Calculated properties

Compound & Space group & Case & Method & Remark & Highest optical phonon frequency at Γ [cm^-1] \\
\hline
tetragonal Nb3MoRu2 & P4/mmm, no. 123 & - & HSE06 & without LO-TO splitting & 266 \\
trigonal Cr2MoVN4 & P3m1, no. 156 & +2.4% biaxial strain in the (0001) plane, other dimensions held & MACE-MPA-0 (machine-learned potential) & without LO-TO splitting & 519 \\
hexagonal titanium(II) selenide & P-6m2, no. 187 & - & BEEF-vdW & without LO-TO splitting & 276 \\
AlB2-type VB2 & P6/mmm & - & r2SCAN & without LO-TO splitting & 935 \\